Within ωB97M-V//r²SCAN+rVV10, the etch step (*O)2Si(OH)2 + HF(g) + H2O(g) → (*O)2SiF(OH) + H2O(g) + H2O(g) (HF replacing OH, with H2O as the proton's relay) on amorphous SiO2 with 4.1 OH per nm² (at a site where one Si atom starts bonded to O at 1.60, O at 1.63, O at 1.64, O at 1.64 Å, 1.45 nm² cell) (remark: not checked against measurements; one patch of a glass that a learned potential made; one site of one small amorphous model; the surface is metastable, as it has a lower form) is found to have a co-adsorption energy of both molecules before reaction (negative if bound) of -1.28 eV, a reaction energy (from the separated reactants to the separated products) of -0.24 eV, a reaction energy (from the separated reactants to the separated products, at the best site found) of -0.29 eV, a reaction energy (from the separated reactants to the adsorbed products, before desorption) of -1.09 eV and a desorption energy of both gaseous products of 0.85 eV.